Compound & Space group & Case & Functional & Remark & Result \\
\hline
trigonal magnesium bismuthide & - & (11-20) facet, 9.4 Å film & PBE+D3(BJ) & doubtful: it includes the strain energy of another functional's geometry & surface energy σ 0.7 J/m2 \\
Al$_{3}$As$_{2}$O$_{12}$P & C2, No. 5 & - & MACE-MPA-0+D3(BJ) (machine-learned potential) & - & speed of sound (shear waves, polycrystal) 3.049 km s⁻¹; θ$_{D}$ from elastic constants 418.0 K \\
GeO$_{12}$Si$_{2}$Sn$_{3}$ & P2, No. 3 & - & rigid-ion Morse (force field) & - & bulk modulus B$_{0}$ 19 GPa \\
AsGa$_{3}$PSb & P3m1, No. 156 & (11-20) facet, 8.1 Å film & HSEsol & - & ionisation energy 5.3 eV \\